| compound | theory | shortest adsorbate-to-substrate C–Ru bond distance [Å] | d(C–H) in the adsorbate [Å] | length of the longest C-C bond within the adsorbed species [Å] |
|---|---|---|---|---|
| CH3CCH adsorbed on Ru(0001) | rev-vdW-DF2 | 2.13 | 1.10 | 1.51 |